| crystal | symmetry | case | functional | remark | result |
|---|---|---|---|---|---|
| tetragonal Sr2FeO3Cl | No. 129 | (100) slab, 7.7 Å film | GGA-PBEsol | not the ground state | surface formation energy 0.8 J/m2 |
| YTaO4 | P21 | (001) surface, 5.4 Å film | r²SCAN | - | E_vac − E_VBM 3.7 eV |
| rhombohedral BAlNP | No. 160 | (11-20) slab, 9.5 Å film | HSE06@PBE | - | E_vac − E_VBM 5.5 eV |
| trigonal CrMoCN | No. 156 | (11-20) slab, 8.4 Å film | GGA-PBE | doubtful | WF 4.2 eV |